Ti3Ni3B (space group Fd-3m) by DFT (PBE) => formation energy per atom -0.4 eV atom⁻¹
O7 Sc2 Ti2 (space group #12), under uniaxial strain of +0.75% in the [100] direction by rigid-ion Morse (force field) => cell volume per atom 13 Å3/atom